## monoclinic KLaCrO3 (C2)
CHGNet 0.3.0 (machine-learned potential) results
cell volume per atom: 15.6 Å3/atom